Calculated properties

- TeCrO6 (Pm): PBE+D3(BJ) mean distance from the Te site to its 4 nearest neighbours 1.903 Å
- ZnMnCd2Te4 (Cm): PBE mean distance from the Te site to its 4 nearest neighbours 2.791 Å